First-principles data

crystal & space group & case & functional & result \\
\hline
RbZnAs & No. 194 & - & HSE06 & calculated direct gap E$_g$,dir 0.955 eV; hole effective mass (harmonic mean over directions) 0.147 m_e \\
NaLiCa$_2$I$_6$ & No. 146 & - & HSE06 & calculated direct gap E$_g$,dir 5.039 eV \\
C6H6N2O2Te & P-1 & -1% biaxial strain in the (001) plane & HSE06+D3(BJ) & calculated direct gap E$_g$,dir 3.019 eV; hole effective mass (harmonic mean over directions) 2.071 m_e \\
Cs$_2$PdS$_2$ & No. 36 & -2.4% biaxial strain in the (100) plane & GW (G₀W₀@PBE) & calculated direct gap E$_g$,dir 2.429 eV \\